Simulation summary

Compound	System	Method	Remark	Final-state partial charge on P from Bader analysis, including the charge of the core hole [e]
clean InP(110) surface	surface P atom (bonded to 3 In, and to W of the adsorbate; 0.3 Å below the adsorbate-free surface's top heavy atom) beside the adsorbed product of the step WF6 → WF5* + F*, coverage 0.68 per nm²	r2SCAN on r2SCAN+rVV10 geometries	the product may have lower forms; less sure, as electrons probably drifted into a level that the hole pulls down	-0.92